DFT results

crystal & method & remark & result \\
\hline
elementary step CH3O* → CH3* + O* on the Al-terminated (110) surface of γ-TiAl & r2SCAN+rVV10//rev-vdW-DF2 & the same calculation in rev-vdW-DF2 missed its lab check; the energy of spin polarization is rev-vdW-DF2's; the program warned about an electronic state; the slab's lower magnetic state isn't used & transition-state energy relative to the adsorbed reactant 1.25 eV \\
splitting of chemisorbed SiH3F into adsorbed SiH2F and a hydrogen adatom on Si-terminated CoSi2(111) & optB88-vdW//rev-vdW-DF2 & the same calculation in rev-vdW-DF2 missed its lab check & transition-state energy relative to the adsorbed reactant 0.55 eV; E_a,app (from the gas-phase reactant) 0.25 eV \\
decomposition of the BN adsorbate to B and N adatoms on iridium (211) & optB88-vdW//rev-vdW-DF2 & the same calculation in rev-vdW-DF2 missed its lab check; the barrier may be too low, as DFT didn't follow the whole path & transition-state energy relative to the adsorbed reactant 1.28 eV \\
the reaction cyclo[CCHCHCHCH]* → CHCHCHCHC* on Ru/Si-terminated CsCl-type RuSi(110) & rev-vdW-DF2 & this method missed its lab check & transition-state energy relative to the adsorbed reactant 1.29 eV \\